Simulation summary

According to r2SCAN+U, at the ground state's structure, B1 Li1 S3 Sr1 [Pnma] has a predicted Ce³⁺ 5d level position below the host CBM of 0.54 eV.

At the r2SCAN+U, at the ground state's structure level, GdBrF2 [R-3m] shows a predicted Ce³⁺ 5d level position below the host CBM of 0.51 eV.